Simulation summary

monoclinic ZrO2, pair made of aluminum on the zirconium site and carbon on the oxygen site, charge +2, spin 1/2, on the O site with 3 Zr at a mean 2.09 Å, about C1 symmetry, nucleus: Zr with 6 O at 2.02 to 2.29 Å and 1 C at 2.63 Å, 2.63 Å from the atom with the most spin | PBEsol on HSE06 geometries (remark: the isotropic part is numerically unsure by about 3 MHz; the isotropic part lacks core polarization) | isotropic ⁹¹Zr HFCC: 4.93 MHz
HfZrO4 (Pc, monoclinic), yttrium on the hafnium site, polar orthorhombic phase, Hf and Zr in alternate (001) planes, charge +1, spin 1, about C1 symmetry, nucleus: Zr with 7 O at 2.06 to 2.24 Å, 4.21 Å from the atom with the most spin | PBEsol on HSE06 geometries (remark: a lower, rearranged state exists; the defect's images may have set the spin's place; the isotropic part is numerically unsure by about 3 MHz; the isotropic part lacks core polarization) | isotropic ⁹¹Zr HFCC: 5.02 MHz
baddeleyite-type HfO2, pair made of tin on the hafnium site and zirconium on the hafnium site, charge -1, spin 1/2, about C1 symmetry, nucleus: Zr with 7 O at 2.02 to 2.27 Å, part of the defect, 3.87 Å from the atom with the most spin | DD-PBE0 on HSE06 geometries (remark: this charge is never the stable one; the isotropic part is numerically unsure by about 3 MHz; the isotropic part lacks core polarization) | isotropic ⁹¹Zr HFCC: -1.43 MHz